Simulation summary

We ran r2SCAN on PbCu2(TeO3)2Cl2 (P21) and found that its rigidity modulus is 23.2 GPa, its elastic modulus is 59.7 GPa, its Poisson's ratio is 0.29, its density is 5.73 g/cm3, its bulk modulus B is 46.8 GPa and its universal elastic anisotropy index is 1.0.

When MoPd4Pt5 (P4/mmm) is calculated with r2SCAN, the rigidity modulus is 74.7 GPa, the elastic modulus is 203 GPa, the Poisson's ratio is 0.36, the density is 16.5 g/cm3, the bulk modulus B is 236 GPa and the universal elastic anisotropy index is 0.48.

When Y2InN (P63/mmc) is calculated with r2SCAN, the rigidity modulus is 55.5 GPa, the elastic modulus is 138 GPa, the Poisson's ratio is 0.24, the density is 6.00 g/cm3, the bulk modulus B is 90.1 GPa and the universal elastic anisotropy index is 0.01.

When Y2WIr3 (P63/mmc) is calculated with r2SCAN, the rigidity modulus is 81.8 GPa, the elastic modulus is 216 GPa, the Poisson's ratio is 0.32, the density is 14.2 g/cm3, the bulk modulus B is 203 GPa and the universal elastic anisotropy index is 0.55.

We ran r2SCAN on LaFe2Al9 (I41/amd) and found that its rigidity modulus is 61.1 GPa, its elastic modulus is 148 GPa, its Poisson's ratio is 0.22, its density is 4.21 g/cm3, its bulk modulus B is 86.6 GPa and its universal elastic anisotropy index is 0.11.

We ran r2SCAN on TaZnGaAl (I-4m2) and found that its rigidity modulus is 92.5 GPa, its elastic modulus is 227 GPa, its Poisson's ratio is 0.23, its density is 9.26 g/cm3, its bulk modulus B is 138 GPa and its universal elastic anisotropy index is 0.70.

When ZnIn4Ga5 (C2) is calculated with r2SCAN, the rigidity modulus is 11.0 GPa, the elastic modulus is 30.9 GPa, the Poisson's ratio is 0.40, the density is 6.84 g/cm3, the bulk modulus B is 50.4 GPa and the universal elastic anisotropy index is 2.8.

We ran r2SCAN on WAlB4 (Immm) and found that its rigidity modulus is 162 GPa, its elastic modulus is 404 GPa, its Poisson's ratio is 0.25, its density is 8.22 g/cm3, its bulk modulus B is 262 GPa and its universal elastic anisotropy index is 0.47.

We ran r2SCAN on Ta3Si2 (P4/mbm) and found that its rigidity modulus is 130 GPa, its elastic modulus is 327 GPa, its Poisson's ratio is 0.26, its density is 12.7 g/cm3, its bulk modulus B is 224 GPa and its universal elastic anisotropy index is 0.12.

When Ca2BiNbO6 (Cmc21) is calculated with r2SCAN, the rigidity modulus is 27.2 GPa, the elastic modulus is 71.2 GPa, the Poisson's ratio is 0.31, the density is 5.15 g/cm3, the bulk modulus B is 56.2 GPa and the universal elastic anisotropy index is 2.4.

When YPd6Cu6 (Immm) is calculated with r2SCAN, the rigidity modulus is 55.5 GPa, the elastic modulus is 149 GPa, the Poisson's ratio is 0.34, the density is 9.96 g/cm3, the bulk modulus B is 159 GPa and the universal elastic anisotropy index is 0.15.

We ran r2SCAN on Hf3NiPd3As4 (Pm) and found that its rigidity modulus is 58.1 GPa, its elastic modulus is 153 GPa, its Poisson's ratio is 0.32, its density is 10.5 g/cm3, its bulk modulus B is 138 GPa and its universal elastic anisotropy index is 0.21.

We ran r2SCAN on HoCo2Ge2 (I4/mmm) and found that its rigidity modulus is 73.4 GPa, its elastic modulus is 185 GPa, its Poisson's ratio is 0.26, its density is 9.13 g/cm3, its bulk modulus B is 126 GPa and its universal elastic anisotropy index is 0.12.

When CuFeCrSe4 (P4122) is calculated with r2SCAN, the rigidity modulus is 31.0 GPa, the elastic modulus is 81.8 GPa, the Poisson's ratio is 0.32, the density is 5.94 g/cm3, the bulk modulus B is 75.5 GPa and the universal elastic anisotropy index is 0.04.

We ran r2SCAN on Ti3FeNi2 (P4/mmm) and found that its rigidity modulus is 49.1 GPa, its elastic modulus is 133 GPa, its Poisson's ratio is 0.36, its density is 6.59 g/cm3, its bulk modulus B is 153 GPa and its universal elastic anisotropy index is 0.22.

When Sr5LaTe6 (C2/m) is calculated with r2SCAN+rVV10, the rigidity modulus is 24.4 GPa, the elastic modulus is 60.8 GPa, the Poisson's ratio is 0.25, the density is 5.14 g/cm3, the bulk modulus B is 40.2 GPa and the universal elastic anisotropy index is 1.5.

We ran r2SCAN on BaAg2Ga2 (P4/nmm) and found that its rigidity modulus is 12.1 GPa, its elastic modulus is 33.9 GPa, its Poisson's ratio is 0.40, its density is 6.96 g/cm3, its bulk modulus B is 54.6 GPa and its universal elastic anisotropy index is 4.1.

We ran r2SCAN on Hf2GaN (P63/mmc) and found that its rigidity modulus is 112 GPa, its elastic modulus is 276 GPa, its Poisson's ratio is 0.23, its density is 11.9 g/cm3, its bulk modulus B is 172 GPa and its universal elastic anisotropy index is 0.08.

When NH4AsO2 (P21/c) is calculated with r2SCAN+rVV10, the rigidity modulus is 15.7 GPa, the elastic modulus is 39.2 GPa, the Poisson's ratio is 0.25, the density is 2.81 g/cm3, the bulk modulus B is 22.1 GPa and the universal elastic anisotropy index is 1.3.

When La3As2P (Immm) is calculated with r2SCAN+rVV10, the rigidity modulus is 46.0 GPa, the elastic modulus is 114 GPa, the Poisson's ratio is 0.24, the density is 5.73 g/cm3, the bulk modulus B is 73.8 GPa and the universal elastic anisotropy index is 0.72.

We ran r2SCAN on La5Pt2O12 (C2/m) and found that its rigidity modulus is 52.6 GPa, its elastic modulus is 140 GPa, its Poisson's ratio is 0.33, its density is 7.22 g/cm3, its bulk modulus B is 135 GPa and its universal elastic anisotropy index is 0.32.

We ran r2SCAN on La4PdAg3 (Pmm2) and found that its rigidity modulus is 9.1 GPa, its elastic modulus is 25.8 GPa, its Poisson's ratio is 0.42, its density is 7.30 g/cm3, its bulk modulus B is 53.9 GPa and its universal elastic anisotropy index is 2.9.

When Cu2TiSb (P4/mmm) is calculated with r2SCAN, the rigidity modulus is 63.3 GPa, the elastic modulus is 163 GPa, the Poisson's ratio is 0.29, the density is 8.05 g/cm3, the bulk modulus B is 128 GPa and the universal elastic anisotropy index is 0.12.

When C24H16Cu4N30 (P-1) is calculated with r2SCAN+rVV10, the rigidity modulus is 5.8 GPa, the elastic modulus is 15.5 GPa, the Poisson's ratio is 0.33, the density is 2.05 g/cm3, the bulk modulus B is 11.5 GPa and the universal elastic anisotropy index is 3.0.

We ran r2SCAN on Ti2Pd4Au3 (C2/m) and found that its rigidity modulus is 61.3 GPa, its elastic modulus is 165 GPa, its Poisson's ratio is 0.35, its density is 13.1 g/cm3, its bulk modulus B is 181 GPa and its universal elastic anisotropy index is 1.0.

We ran r2SCAN on HfRhIrCu (Pmmm) and found that its rigidity modulus is 96.5 GPa, its elastic modulus is 253 GPa, its Poisson's ratio is 0.31, its density is 15.2 g/cm3, its bulk modulus B is 226 GPa and its universal elastic anisotropy index is 0.58.

When Y(HCO2)3 (R3m) is calculated with r2SCAN, the rigidity modulus is 37.8 GPa, the elastic modulus is 99.7 GPa, the Poisson's ratio is 0.32, the density is 3.03 g/cm3, the bulk modulus B is 90.7 GPa and the universal elastic anisotropy index is 0.32.

When GdZrSb (I4/mmm) is calculated with r2SCAN+rVV10, the rigidity modulus is 41.7 GPa, the elastic modulus is 107 GPa, the Poisson's ratio is 0.29, the density is 8.02 g/cm3, the bulk modulus B is 84.8 GPa and the universal elastic anisotropy index is 0.80.

When TaTe4I (P-1) is calculated with r2SCAN+rVV10, the rigidity modulus is 10.4 GPa, the elastic modulus is 26.9 GPa, the Poisson's ratio is 0.29, the density is 6.93 g/cm3, the bulk modulus B is 19.1 GPa and the universal elastic anisotropy index is 6.3.

We ran r2SCAN+rVV10 on Ba2FeS3 (Pnma) and found that its rigidity modulus is 27.9 GPa, its elastic modulus is 70.7 GPa, its Poisson's ratio is 0.27, its density is 4.50 g/cm3, its bulk modulus B is 50.4 GPa and its universal elastic anisotropy index is 0.12.

We ran r2SCAN on TlPO3 (P21/c) and found that its rigidity modulus is 8.9 GPa, its elastic modulus is 24.3 GPa, its Poisson's ratio is 0.36, its density is 5.74 g/cm3, its bulk modulus B is 28.4 GPa and its universal elastic anisotropy index is 3.0.

We ran r2SCAN on TiAuGa2 (P4/mmm) and found that its rigidity modulus is 51.0 GPa, its elastic modulus is 136 GPa, its Poisson's ratio is 0.33, its density is 10 g/cm3, its bulk modulus B is 131 GPa and its universal elastic anisotropy index is 0.18.